Calculations on D03 Mg3La with r²SCAN-L yield a D(E) averaged from about 0.2 eV below to about 0.2 eV above EF of 0.470 states/eV per atom and an avg. Fermi velocity vF of 5.810 10⁵ m/s. With HSE12s, we obtain for La2Rh2Ag (space group #10) a D(E) averaged from about 0.2 eV below to about 0.2 eV above EF of 0.461 states/eV per atom. With WC+SOC, we obtain for ordered Sn0.5Ge0.5 (space group #164) a D(E) averaged from about 0.2 eV below to about 0.2 eV above EF of 0.234 states/eV per atom and an avg. Fermi velocity vF of 4.291 10⁵ m/s. With PBEsol, we obtain for NbZn2Al3 (space group #123) a D(E) averaged from about 0.2 eV below to about 0.2 eV above EF of 0.337 states/eV per atom, an isotropically averaged Drude plasma energy of 6.011 eV, an intraband plasma energy for polarisation parallel to the basal plane of 6.157 eV, a Drude plasma energy ħω_p along the c axis of 5.708 eV, a (ρλ)_avg over directions of 11.39 10⁻¹⁶ Ω m² and a resistivity–mean free path product in the basal plane of 10.69 10⁻¹⁶ Ω m². Calculations on W4Nb3Mo (space group #8) (biaxial ε∥ = +1.5%, (001) plane) with HISS+SOC yield a D(E) averaged from about 0.2 eV below to about 0.2 eV above EF of 0.424 states/eV per atom, an E_strain of 8.612 meV/atom and a direction-averaged in-plane stress σip (positive for tension) of 5.703 GPa. Calculations on YTiCu (space group #129) (fixed YScCu cell) with HSE06 yield a D(E) averaged from about 0.2 eV below to about 0.2 eV above EF of 0.696 states/eV per atom, a spin polarisation of the electronic states near the Fermi level of 14.71 % and a maximum local spin moment of 0.551 Bohr magnetons. With LDA, we obtain for ordered AlAs0.5Sb0.5 (space group #129) (remark: doubtful) a D(E) averaged from about 0.2 eV below to about 0.2 eV above EF of 0.388 states/eV per atom. With PBEsol, we obtain for LaNiSb2 (space group #129) (+1% biaxial (110) strain at constant perpendicular cell length) a D(E) averaged from about 0.2 eV below to about 0.2 eV above EF of 0.672 states/eV per atom, an E_strain of 2.448 meV/atom and a direction-averaged in-plane stress σip (positive for tension) of 1.618 GPa. Calculations on Hf3VSi4 (space group Pmmm) (on the lattice of Ti3VSi4) with r2SCAN yield a D(E) averaged from about 0.2 eV below to about 0.2 eV above EF of 0.440 states/eV per atom. Calculations on Cu3SbS4 (space group #215) ([111] axis strained by +2.4%, remaining dimensions unchanged) with r2SCAN yield a D(E) averaged from about 0.2 eV below to about 0.2 eV above EF of 0.257 states/eV per atom, an E_strain of 4.203 meV/atom and a σ (uniaxial, tension positive) of 2.870 GPa. With HSE12s, we obtain for L12 MnNi3 (space group Pm-3m) (+0.8% biaxial strain in the (001) plane) (remark: doubtful: the cell isn't fully relaxed) a D(E) averaged from about 0.2 eV below to about 0.2 eV above EF of 0.363 states/eV per atom, a spin polarisation of the electronic states near the Fermi level of -55.45 %, a maximum local spin moment of 4.193 Bohr magnetons, an E_strain of -8.126 meV/atom and a direction-averaged in-plane stress σip (positive for tension) of 4.815 GPa. In the lab, unstrained MnNi3 (Cu3Au type, ordered, Pm-3m) shows an ordered moment of 3.18 μB (for Mn, 298 K, neutron diffraction). Calculations on Nb5Cr (space group #123) with PBEsol+SOC yield a D(E) averaged from about 0.2 eV below to about 0.2 eV above EF of 1.333 states/eV per atom. With r²SCAN+D3(BJ), we obtain for RbNaCdF6 (space group #149) a D(E) averaged from about 0.2 eV below to about 0.2 eV above EF of 1.218 states/eV per atom. Calculations on W3Al2 (space group #127) with r2SCAN yield a D(E) averaged from about 0.2 eV below to about 0.2 eV above EF of 0.620 states/eV per atom. Calculations on orthorhombic nickel monogermanide (space group #62) with PBEsol yield a D(E) averaged from about 0.2 eV below to about 0.2 eV above EF of 0.304 states/eV per atom. Calculations on LaAgAu2 (space group #139) (fixed LaRhAu2 cell) with mBEEF yield a D(E) averaged from about 0.2 eV below to about 0.2 eV above EF of 0.629 states/eV per atom and an avg. Fermi velocity vF of 4.908 10⁵ m/s. With r²SCAN+D3(BJ), we obtain for TiSe3 (space group Cmcm) (on the lattice of TiS3) a D(E) averaged from about 0.2 eV below to about 0.2 eV above EF of 0.219 states/eV per atom. Calculations on Ba2YZrO6 (space group #12) (+2.4% biaxial (001) strain at constant perpendicular cell length) with GAM yield a D(E) averaged from about 0.2 eV below to about 0.2 eV above EF of 0.943 states/eV per atom, an E_strain of 12.64 meV/atom and a direction-averaged in-plane stress σip (positive for tension) of 5.382 GPa. With HSE06, we obtain for magnesium germanium nitride (MgGeN2) (space group #194) (fixed FeGeN2 cell) a D(E) averaged from about 0.2 eV below to about 0.2 eV above EF of 0.232 states/eV per atom. Calculations on LaPdGa3 (space group #107) with SOGGA yield a D(E) averaged from about 0.2 eV below to about 0.2 eV above EF of 0.440 states/eV per atom. Calculations on MoB3 (space group R-3m) with LDA yield a D(E) averaged from about 0.2 eV below to about 0.2 eV above EF of 0.115 states/eV per atom. With HSE06, we obtain for BaAs2InS4 (space group #23) a D(E) averaged from about 0.2 eV below to about 0.2 eV above EF of 0.183 states/eV per atom. Calculations on CaPr2S3 (space group #164) (fixed CaLu2S3 cell) with r2SCAN yield a D(E) averaged from about 0.2 eV below to about 0.2 eV above EF of 1.217 states/eV per atom, a spin polarisation of the electronic states near the Fermi level of 82.48 % and a maximum local spin moment of 2.200 Bohr magnetons. Calculations on Pd4Se (space group #114) (-3% biaxial (001) strain at constant perpendicular cell length) with r²SCAN+SOC yield a D(E) averaged from about 0.2 eV below to about 0.2 eV above EF of 0.424 states/eV per atom, an E_strain of 31.72 meV/atom and a direction-averaged in-plane stress σip (positive for tension) of -11.62 GPa. With LDA (VWN), we obtain for WFe (space group Cmmm) a D(E) averaged from about 0.2 eV below to about 0.2 eV above EF of 1.159 states/eV per atom. Calculations on Ta2WNb (space group #216) (fixed Ta2WMo cell) with r2SCAN yield a D(E) averaged from about 0.2 eV below to about 0.2 eV above EF of 0.964 states/eV per atom and an avg. Fermi velocity vF of 6.615 10⁵ m/s. Calculations on NbAu (space group Cmme) with HSE06 yield a D(E) averaged from about 0.2 eV below to about 0.2 eV above EF of 0.529 states/eV per atom and an avg. Fermi velocity vF of 5.884 10⁵ m/s. With HSE06, we obtain for Co3Ni (space group Pm-3m) (at 3 GPa) a D(E) averaged from about 0.2 eV below to about 0.2 eV above EF of 0.407 states/eV per atom, a spin polarisation of the electronic states near the Fermi level of -37.54 % and a maximum local spin moment of 2.063 Bohr magnetons. Calculations on Ca2PtIn (space group P4/mmm) with TPSS yield a D(E) averaged from about 0.2 eV below to about 0.2 eV above EF of 0.497 states/eV per atom. With PBEsol, we obtain for NbTa3CN3 (space group #156) a D(E) averaged from about 0.2 eV below to about 0.2 eV above EF of 0.342 states/eV per atom, a Voigt–Reuss–Hill shear modulus of 224.7 GPa, an E_VRH of 552.3 GPa, a C11 of 621.0 GPa, a C12 of 210.7 GPa and a C13 of 142.6 GPa. Calculations on Pd2In (space group #160) with LDA (VWN) yield a D(E) averaged from about 0.2 eV below to about 0.2 eV above EF of 0.504 states/eV per atom. With HSEsol, we obtain for PdRh2Pt (space group I-4m2) a D(E) averaged from about 0.2 eV below to about 0.2 eV above EF of 1.109 states/eV per atom and an avg. Fermi velocity vF of 3.998 10⁵ m/s.